At the r²SCAN+rVV10 level, SbSnY₂(111) in Cmcm, No. 63 shows a surface formation energy of 0.85 J m-2.
At the r²SCAN level, the (001) surface of NaAg23S8F8 in P1 (remark: perhaps lowered by a distortion) shows a surface formation energy of 0.36 J m-2.
According to r²SCAN, GeS₄Si(110) in I222, No. 23 has a surface formation energy of 0.03 J m-2.
At the r²SCAN level, the (102) surface of ThNi2Sn2 in P4/nmm (no spin) shows a surface formation energy of 1.26 J m-2.
According to r²SCAN, BCo₄La(11-21) in P6/mmm, No. 191 has a surface formation energy of 1.79 J m-2.
At the r²SCAN+rVV10 level, the (010) surface of In2SiS3 in P-1 shows a surface formation energy of 0.19 J m-2.
According to r²SCAN+rVV10, Er₂MgTe₄(100) in Fd-3m, No. 227 (remark: may be polar) has a surface formation energy of 0.65 J m-2.
At the r²SCAN+U+rVV10 level, the (010) surface of VMoO2 in Pc shows a surface formation energy of 1.69 J m-2.
According to r²SCAN, MnMoV₄(103) in P4/mmm, No. 123 has a surface formation energy of 2.56 J m-2.
According to r²SCAN+rVV10, the (101) surface of Ca3CuSi2 in Pnma has a surface formation energy of 0.72 J m-2.
At the r²SCAN level, Al₂GaTi₃(10-13) in P-3m1, No. 164 (remark: perhaps lowered by a distortion) shows a surface formation energy of 1.59 J m-2.
At the r²SCAN level, CdSe₂Zn(102) in I-42d, No. 122 shows a surface formation energy of 0.39 J m-2.
At the r²SCAN+rVV10 level, CdHg₂STe₂(100) in Cmc2₁, No. 36 shows a surface formation energy of 0.23 J m-2.
According to r²SCAN, AlC₂Hf₄(001) in Cmcm, No. 63 has a surface formation energy of 2.08 J m-2.
At the r²SCAN level, B₁₅Cu₁₆InSe₃₂(102) in I-4, No. 82 shows a surface formation energy of 0.35 J m-2.
At the r²SCAN level, the (102) surface of Sr3InP3 in Pnma (remark: perhaps lowered by a distortion) shows a surface formation energy of 0.67 J m-2.
According to r²SCAN+rVV10, B4 magnesium selenide(10-10) has a surface formation energy of 0.59 J m-2.
According to r²SCAN+rVV10, GaKSb₄(203) in Pnma, No. 62 (remark: may be polar) has a surface formation energy of 0.58 J m-2.
At the r²SCAN level, the (100) surface of Pb4Hf3TiO12 in Pm shows a surface formation energy of 1.00 J m-2.
At the r²SCAN+rVV10 level, AsNb₃Te₃(20-21) in P6₃/m, No. 176 shows a surface formation energy of 1.01 J m-2.
According to r²SCAN, SSe₃Sn₄(10-11) in R3m, No. 160 has a surface formation energy of 0.02 J m-2.
At the r²SCAN level, BiCu₂La₃O₈(013) in Amm2, No. 38 (remark: may be polar) shows a surface formation energy of 0.88 J m-2.
According to r²SCAN, PbS₂Sr(0001) in R-3m, No. 166 has a surface formation energy of 0.37 J m-2.
At the GGA-PBEsol level, the (010) surface of Ca2ScTaO6 in P21/c shows a surface formation energy of 1.32 J m-2.